Simulation summary

Formula & Symmetry & Functional & Theoretical energy gap [eV] \\
\hline
C₃H₆S & P2₁/c, No. 14 & HISS & 3.54 \\